Simulation summary

formula; symmetry; system; theory; result; measured
VAgO₃; C2/m, No. 12; -; HSE06+BSE; "binding energy Eb of the lowest-energy direct exciton 0.860 eV; lowest bright exciton energy 2.510 eV"; -
BiCs₄AsO₅; Cm, No. 8; -; HSE06+BSE; "binding energy Eb of the lowest-energy direct exciton 1.085 eV; lowest bright exciton energy 2.602 eV; photon energy at which the absorption coefficient reaches 10 μm⁻¹ 2.520 eV"; -
C₁₀H₆Tl₂F₄N₄; C2/m, No. 12; -; HSE06+BSE; binding energy Eb of the lowest-energy direct exciton 1.208 eV; -
Tl2NbO3F; I4mm; -; HSE06+BSE; "binding energy Eb of the lowest-energy direct exciton 0.422 eV; lowest bright exciton energy 3.454 eV; n(589 nm) with excitonic effects 2.416"; -
TiGeO4; I-4; on the lattice of SiGeO4; G0W0+BSE; "binding energy Eb of the lowest-energy direct exciton 1.842 eV; lowest bright exciton energy 6.183 eV; photon energy at which the absorption coefficient reaches 10 μm⁻¹ 6.339 eV; optical reflectance for 589 nm light 7.593 %; index of refraction at 589 nm 1.761"; -
IF5; Cmc21; at 2 GPa; G0W0+BSE; "binding energy Eb of the lowest-energy direct exciton 2.316 eV; lowest bright exciton energy 6.081 eV; n(589 nm) with excitonic effects 1.565"; -
MoSbF₆; R3̄, No. 148; at the lattice parameters of MoBiF₆; HSE06+BSE; "binding energy Eb of the lowest-energy direct exciton 3.333 eV; lowest bright exciton energy 2.909 eV"; -
Cd₂MgCl₆; C2/m, No. 12; -; G0W0+BSE; "binding energy Eb of the lowest-energy direct exciton 0.753 eV; n(589 nm) with excitonic effects 1.896"; -
SnO₂; Ama2, No. 40; -; HSE06+BSE; "binding energy Eb of the lowest-energy direct exciton 1.081 eV; lowest bright exciton energy 2.938 eV; photon energy at which the absorption coefficient reaches 10 μm⁻¹ 2.837 eV; optical reflectance for 589 nm light 10.02 %; index of refraction at 589 nm 1.926"; "SnO2 (P42/mnm): refractive index = 2 (at 589 nm); SnO2 (rutile, P42/mnm): exciton binding energy = 0.033 eV (single crystal, 1.3 K, Rydberg of series n = 2 to 5, exciton absorption series)"
PbCO₃; Pmmn, No. 59; -; HSE06+BSE; "binding energy Eb of the lowest-energy direct exciton 0.936 eV; lowest bright exciton energy 4.690 eV; photon energy at which the absorption coefficient reaches 10 μm⁻¹ 4.666 eV; optical reflectance for 589 nm light 14.40 %; index of refraction at 589 nm 2.223"; PbCO3 (cerussite, Pnma): refractive index = 2.08 (at 589 nm, single listed value)
Cd₂MgF₆; P3̄1m, No. 162; -; HSE06+BSE; "binding energy Eb of the lowest-energy direct exciton 1.451 eV; lowest bright exciton energy 4.981 eV; n(589 nm) with excitonic effects 1.556"; -
CSe₂; Cmce, No. 64; -; HSE06+BSE; binding energy Eb of the lowest-energy direct exciton 2.093 eV; -
CF4; Cmc21; at 3 GPa; HSE06+BSE; "binding energy Eb of the lowest-energy direct exciton 3.458 eV; lowest bright exciton energy 9.808 eV; n(589 nm) with excitonic effects 1.392"; -
C₉H₈BrNO; P1̄, No. 2; at 8 gigapascals; HSE06+BSE; binding energy Eb of the lowest-energy direct exciton 1.402 eV; -
SrC₂; C2/m, No. 12; -; HSE06+BSE; "binding energy Eb of the lowest-energy direct exciton 0.883 eV; n(589 nm) with excitonic effects 1.976"; -
HfFr₂H₆; P3̄m1, No. 164; -; HSE06+BSE; "binding energy Eb of the lowest-energy direct exciton 1.507 eV; lowest bright exciton energy 1.824 eV"; -
XeF₂; I4/mmm, No. 139; -; HSE06+BSE; "binding energy Eb of the lowest-energy direct exciton 3.594 eV; lowest bright exciton energy 2.700 eV"; -
BiScBa₂O₆; Fm3̄m, No. 225; -; HSE06+BSE; "binding energy Eb of the lowest-energy direct exciton 0.565 eV; n(589 nm) with excitonic effects 2.232"; -
Mg₂SiO₄; P3̄m1, No. 164; -; HSE06+BSE; "binding energy Eb of the lowest-energy direct exciton 0.769 eV; optical reflectance for 589 nm light 7.148 %; index of refraction at 589 nm 1.730"; Mg2SiO4 (forsterite): refractive index = 1.67 (at 589 nm, single value for birefringent crystal)
H2InCl5; P1; on the lattice of H2GaCl5; HSE06+BSE; "binding energy Eb of the lowest-energy direct exciton 1.778 eV; lowest bright exciton energy 3.335 eV; n(589 nm) with excitonic effects 1.804"; -
Mg2ZrPbO6; R3; +3% biaxial strain in the (0001) plane; HSE06+BSE; "binding energy Eb of the lowest-energy direct exciton 0.564 eV; lowest bright exciton energy 3.119 eV; n(589 nm) with excitonic effects 2.269"; -
C4H8N2S2; C2/c; at 2 GPa; HSE06+BSE; "binding energy Eb of the lowest-energy direct exciton 1.482 eV; lowest bright exciton energy 4.097 eV; n(589 nm) with excitonic effects 2.015"; -
Sn₆H₁₂N₃OP; R3m, No. 160; -; HSE06+BSE; "binding energy Eb of the lowest-energy direct exciton 1.054 eV; lowest bright exciton energy 2.656 eV"; -
PbH3F; Pnma; -; HSE06+BSE; "binding energy Eb of the lowest-energy direct exciton 1.163 eV; n(589 nm) with excitonic effects 1.880"; -